Mg<sub>2</sub>HgZnTe<sub>4</sub> (space group P3m1, No. 156) was studied in PBEsol, where its volume per atom equals 32.2 Å3/atom.

Within r2SCAN, MgAg<sub>2</sub>Cu (space group I4/mmm, No. 139) (+1.2% biaxial strain in the (110) plane) is found to have a volume per atom of 16.2 Å3/atom.

Within r2SCAN, Be<sub>2</sub>Sn<sub>2</sub>PAs<sub>3</sub> (space group C2, No. 5) is found to have a volume per atom of 21.6 Å3/atom.

Nb<sub>2</sub>Au (space group I4/mcm, No. 140) was studied in PBEsol, where its volume per atom equals 17.9 Å3/atom.

Within r2SCAN, Ga<sub>6</sub>AlN<sub>7</sub> (space group I-4m2, No. 119) is found to have a volume per atom of 11.2 Å3/atom.

Within MS-PBEl, Mg<sub>2</sub>Zn<sub>2</sub>CdO<sub>5</sub> (space group Cm, No. 8) is found to have a volume per atom of 13.0 Å3/atom.

MoTlOCl<sub>4</sub> (space group C2, No. 5) (-1.5% biaxial strain in the (100) plane) was studied in vdW-DF-C09, where its volume per atom equals 21.5 Å3/atom.

WV<sub>2</sub>SiC<sub>4</sub> (space group P3m1, No. 156) was studied in mBEEF, where its volume per atom equals 11.4 Å3/atom.

Mn<sub>4</sub>S<sub>3</sub>Se (space group Cm, No. 8) was studied in PET-OMat-S (machine-learned potential) (remark: not the ground state), where its volume per atom equals 23.4 Å3/atom.

Within HSE06, Ti<sub>3</sub>SiC (space group Pm-3m, No. 221) is found to have a volume per atom of 13.7 Å3/atom.

ScAl<sub>4</sub>N<sub>5</sub> (space group I-4m2, No. 119) (-0.75% uniaxial strain along [100]) was studied in PET-MAD-S 1.6+D3(BJ) (machine-learned potential), where its volume per atom equals 11.0 Å3/atom.

RbAgS (space group P63/mmc) was studied in PET-OMat-S+D3(BJ) (machine-learned potential), where its volume per atom equals 26.5 Å3/atom.